## vanadium trialuminide (I4/mmm), D022 structure, in shear on (001) along [110], other stresses relaxed
r2SCAN results
remark: run without spin, though a magnetic state lies lower at the highest stress; past the first instability in r2SCAN
lowest phonon frequency on a small supercell's q-grid at shear strain γ = 21% (zone-center acoustic modes omitted, negative for an unstable mode): -1.94 THz